With DFT-PBE, we obtain for the (100) facet of CrWSi4 (Cmmm) (film 9.0 angstroms in thickness) (remark: doubtful) a density of states within about 0.2 eV of the Fermi level of 0.646 states/eV per atom.
Calculations on TaP (P-6m2) with DFT-PBEsol yield a density of states within about 0.2 eV of the Fermi level of 0.155 states/eV per atom.
Calculations on the (100) surface of IrO2 (P42/mnm) (4.5 Å film) with DFT-PBE yield a density of states within about 0.2 eV of the Fermi level of 0.945 states/eV per atom.
Calculations on the (111) facet of face-centered cubic Pd (film 8.9 angstroms in thickness) with PW91 yield a density of states within about 0.2 eV of the Fermi level of 2.171 states/eV per atom.
Calculations on the (110) facet of fluorite-type Ga2Pt (Fm-3m) (film 4.2 angstroms in thickness) with DFT-PBE yield a density of states within about 0.2 eV of the Fermi level of 0.518 states/eV per atom.
With DFT-PBEsol, we obtain for Heusler AlNi2Ti a density of states within about 0.2 eV of the Fermi level of 0.873 states/eV per atom and a mean Fermi velocity of 3.047 10⁵ m/s.
Calculations on the (010) facet of MoTi3N2 (Imm2) (film 6.2 angstroms in thickness) with DFT-PBEsol yield a density of states within about 0.2 eV of the Fermi level of 0.996 states/eV per atom.
With DFT (LDA), we obtain for an isolated sheet of 4H(b)-TaSe2 (thickness of 3 layers) a density of states within about 0.2 eV of the Fermi level of 0.592 states/eV per atom.
Calculations on the (11-20) facet of TiP-type ZrAs (film 7.6 angstroms in thickness) with DFT-PBEsol yield a density of states within about 0.2 eV of the Fermi level of 0.581 states/eV per atom.
With DFT (r2SCAN), we obtain for the (100) facet of Sn2Li7 (Cmmm) (film 9.7 angstroms in thickness) a density of states within about 0.2 eV of the Fermi level of 0.183 states/eV per atom.
Calculations on the (11-20) facet of ScTe2Sb3Se (R3m) (film 10.4 angstroms in thickness) with DFT-PBE yield a density of states within about 0.2 eV of the Fermi level of 0.297 states/eV per atom.
With optB88-vdW, we obtain for CoSb2Te4 (R-3m) a density of states within about 0.2 eV of the Fermi level of 0.612 states/eV per atom, a spin polarisation near the Fermi level of 13.98 % and a largest spin moment on one atom of 0.526 μB.
Calculations on a (111)-oriented film of Cr (thickness ≈ 7 Å, Mn substituted for the outermost Cr) with DFT (r2SCAN) (remark: doubtful) yield a density of states within about 0.2 eV of the Fermi level of 0.588 states/eV per atom, a spin polarisation near the Fermi level of 15.85 % and a largest spin moment on one atom of 3.612 μB.
Calculations on the (100) surface of SnPtTe4 (C2/m) (10.9 Å film) with DFT-PBE yield a density of states within about 0.2 eV of the Fermi level of 0.322 states/eV per atom.
Calculations on the (100) facet of CoCuYP2 (I-4m2) (film 7.7 angstroms in thickness) with DFT-PBE yield a density of states within about 0.2 eV of the Fermi level of 0.572 states/eV per atom.
Calculations on the (001) facet of Ta4N5 (I4/m) (film 4.3 angstroms in thickness) with DFT (r2SCAN) (remark: doubtful) yield a density of states within about 0.2 eV of the Fermi level of 0.139 states/eV per atom.
With r2SCAN+D3(BJ), we obtain for the (110) surface of LiBi (P4/mmm) (9.4 Å film) (remark: doubtful) a density of states within about 0.2 eV of the Fermi level of 0.474 states/eV per atom.
Calculations on the (11-20) facet of WC-type VN (film 8.1 angstroms in thickness) with DFT-PBEsol yield a density of states within about 0.2 eV of the Fermi level of 0.623 states/eV per atom.
Calculations on the (11-20) facet of Al2AgNi (R-3m) (film 8.4 angstroms in thickness) with WC yield a density of states within about 0.2 eV of the Fermi level of 0.525 states/eV per atom.
Calculations on Mo2VGeSi5 (Cm) with DFT-PBEsol yield a density of states within about 0.2 eV of the Fermi level of 0.347 states/eV per atom.
Calculations on an isolated sheet of WSTe (Pm) (1L) with vdW-DF-cx (remark: doubtful) yield a density of states within about 0.2 eV of the Fermi level of 0.196 states/eV per atom.
With r2SCAN+rVV10, we obtain for the (100) facet of Ni2PI (Pmn2_1) (film 3.5 angstroms in thickness) a density of states within about 0.2 eV of the Fermi level of 0.589 states/eV per atom.
Calculations on the (110) facet of Heusler InCu2Lu (Fm-3m) (film 7.0 angstroms in thickness) with DFT-PBE yield a density of states within about 0.2 eV of the Fermi level of 0.615 states/eV per atom.
Calculations on the (110) facet of TiGeSi (F222) (film 8.5 angstroms in thickness) with DFT-PBEsol yield a density of states within about 0.2 eV of the Fermi level of 0.582 states/eV per atom.
Calculations on a sheet of NbSnS4 (P2/m) (1 layer) with DFT (LDA) yield a density of states within about 0.2 eV of the Fermi level of 0.448 states/eV per atom.
With DFT-PBEsol, we obtain for the (001) facet of TiCr2S4 (C2/m) (film 5.3 angstroms in thickness) a density of states within about 0.2 eV of the Fermi level of 0.758 states/eV per atom, a spin polarisation near the Fermi level of 23.25 % and a largest spin moment on one atom of 1.346 μB.
Calculations on fcc Rh with DFT-PBEsol yield a density of states within about 0.2 eV of the Fermi level of 1.312 states/eV per atom and a mean Fermi velocity of 6.108 10⁵ m/s.
With DFT-PBEsol, we obtain for the (001) facet of Bi4Ni3 (C2/m) (film 10.9 angstroms in thickness) a density of states within about 0.2 eV of the Fermi level of 0.622 states/eV per atom.
Calculations on the (10-10) surface of In (P63/mmc) (11.4 Å film) with optB88-vdW yield a density of states within about 0.2 eV of the Fermi level of 0.515 states/eV per atom.
With DFT-PBE, we obtain for the (010) facet of Ta4ZrC5 (Immm) (film 9.0 angstroms in thickness) a density of states within about 0.2 eV of the Fermi level of 0.304 states/eV per atom.
Calculations on the (100) surface of MgMn2Ir (Ama2) (4.5 Å film) with DFT-PBE (remark: not the ground state) yield a density of states within about 0.2 eV of the Fermi level of 0.946 states/eV per atom, a spin polarisation near the Fermi level of -38.90 % and a largest spin moment on one atom of 3.797 μB.
With DFT (r2SCAN), we obtain for the (110) facet of rock-salt ScS (film 14.6 angstroms in thickness) a density of states within about 0.2 eV of the Fermi level of 0.553 states/eV per atom.